rev-vdW-DF2 on r2SCAN+rVV10 geometries predicts that an isolated Ta atom on suspended defect-free single-layer 2H-MoS2, strained 2% biaxially in tension (remark: the same calculation in r2SCAN+rVV10 missed its lab check; a lower state that displaces an atom of the sheet isn't counted) has a binding strength at the deepest site, measured from the isolated atom (positive if bound) of 4.59 eV.
r²SCAN predicts that the defect pair formed by two off-centre F-on-Ru substitutionals in ruthenium (P63/mmc, no. 194) (96-site supercell, 2.60 Å apart, on lattice sites 4.27 Å apart, sharing 3 host neighbours, each F beside 3 Ru) (remark: this method missed its lab check on indium's pairs in Cu and Ag; may include binding to the vacancy beside F) has a binding energy Eb (positive values indicate an attractive interaction) of 0.202 eV.
r2SCAN+rVV10 gives one S atom on free-standing bicrystalline graphene with a 21.8° misorientation (pentagon-heptagon tilt boundary) (remark: barely checked against measurements; a lower site may be missing) a BE at the most stable site (vs. gas-phase atom, positive if bound) of 1.02 eV and a ΔE vs a pristine-sheet adatom (deepest site) of -0.45 eV.
rev-vdW-DF2 on r2SCAN+rVV10 geometries gives Pb adatom on a free-standing 1T-ZrS2 monolayer containing a single top-layer S vacancy (remark: the same calculation in r2SCAN+rVV10 missed its lab check) a binding strength at the deepest site, measured from the isolated atom (positive if bound) of 3.01 eV, a transition-state energy relative to the isolated atom, for passage through the sheet of 0.56 eV, a ΔE at the most stable site, relative to an adatom on the defect-free sheet of -0.43 eV and an energy relative to an adatom on the pristine sheet at the transition state for passing through of 3.15 eV.
RPBE-D3(0) on r2SCAN+rVV10 geometries predicts that one S atom on free-standing pristine monolayer 1H-WSe2 (remark: barely checked against measurements; a lower state that displaces an atom of the sheet isn't counted) has a BE at the most stable site (vs. gas-phase atom, positive if bound) of 1.69 eV.
r2SCAN+rVV10 gives a single Pd adatom on suspended single-layer 1H-MoS2 containing one S vacancy in its upper face, at 6% biaxial tension (remark: this method missed its lab check) a binding strength at the deepest site, measured from the isolated atom (positive if bound) of 4.77 eV, a transition-state energy relative to the isolated atom, for passage through the sheet of -2.75 eV, a ΔE at the most stable site vs. bulk Pd of -0.33 eV, an ETS for penetration vs. bulk Pd of 1.69 eV, a ΔE at the most stable site, relative to an adatom on the defect-free sheet of -1.77 eV and an energy relative to an adatom on the pristine sheet at the transition state for passing through of 0.25 eV.
RPBE on rescaled r2SCAN geometries gives the In_Ag–Ni_Ag defect pair in silver (Fm-3m, no. 225) (108-site supercell, 4.12 Å apart, on lattice sites 4.11 Å apart, sharing 4 host neighbours) (remark: the same calculation in r2SCAN missed its lab check on indium's pairs in Cu and Ag; may not be converged with the k-mesh) a binding energy Eb (positive values indicate an attractive interaction) of -0.031 eV.
rev-vdW-DF2 on r2SCAN+rVV10 geometries gives one Sc atom on a substrate-free GaSe single layer with an isolated Se vacancy in the uppermost Se plane (remark: the same calculation in r2SCAN+rVV10 missed its lab check; a lower state that displaces an atom of the sheet isn't counted) a binding strength at the deepest site, measured from the isolated atom (positive if bound) of 3.71 eV and a ΔE at the most stable site, relative to an adatom on the defect-free sheet of -1.16 eV.